Simulation summary

F-covered anatase TiO$_{2}$(101) surface with 5.2 nm⁻² terminal and 5.2 nm⁻² bridging F, surface Ti atom (bonded to 2 F and 4 O, and to O of the adsorbate; 1.5 Å below the adsorbate-free surface's top heavy atom) beside intact adsorbed MeOH, 0.86 nm⁻² coverage by r2SCAN ΔSCF on r2SCAN+rVV10 geometries (remark: its lab check passed, but had no case like this; its calibration, in a metal, may not carry over; functionals disagree widely; less sure for a transition metal in a compound) → BE(Ti 2p3/2) relative to E$_{vac}$ of the surface prior to adsorption (single-line experimental calibration) 465.87 eV
clean TiN(100), surface Ti atom (bonded to 5 N, and to Cl of the adsorbate; level with the adsorbate-free surface's top heavy atom; one of 4 alike) beside intact adsorbed WCl5, 0.86 nm⁻² coverage by RPBE ΔSCF on r2SCAN+rVV10 geometries (remark: its lab check passed, but had no case like this; its calibration, in a metal, may not carry over) → Ti 2p3/2 core-level binding energy relative to E$_{F}$ (calibrated against one experimental peak) 454.81 eV